DFT results

gaseous CrO2H2, name: dihydridodioxochromium by ωB97M-V//ωB97X-D3(BJ) => Cr 3d share of the extra electron's orbital in the relaxed anion 78 %, O 2p share of the extra electron's orbital in the relaxed anion 16 %, share of the extra electron's orbital in the relaxed anion that lies outside the free atoms' occupied shells 4 %, root-mean-square radius of the extra electron's orbital in the relaxed anion 1.1 Å
gaseous CrBr4, name: chromium tetrabromide by ωB97M-V//ωB97X-D3(BJ) => Cr 3d share of the extra electron's orbital in the relaxed anion 49 %, Br 4p share of the extra electron's orbital in the relaxed anion 47 %, root-mean-square radius of the extra electron's orbital in the relaxed anion 1.9 Å